Computed values

Crystal  Symmetry  Case  Functional  Remark  Calculated electronic band gap [eV]
WTe2  -  sheet, two layers, parallel, Te over a hollow  HSE06  -  1.57
GeSb2Se4  -  2D form, parallel bilayer, Se-on-Se stacking  LDA  -  0.00
GaBiSb2Se6  #1  2/2 superlattice  HSE06@PBE  -  1.30
ordered AlSb0.5As0.5  #29  2/2 superlattice  HSE06  -  1.91
Y2TlInO2Se2  #25  2/2 superlattice  PBE0@PBE  -  1.46
Sr2TiRuO6  #123  -  PBE  -  0.00
ordered Cd0.5Hg0.5Se  #156  4/4 superlattice  LDA  -  0.00
ordered Al0.5Ga0.5Sb  #156  1/1 superlattice  LDA  doubtful: the gap is so narrow that the bands may be crossed or inverted  0.09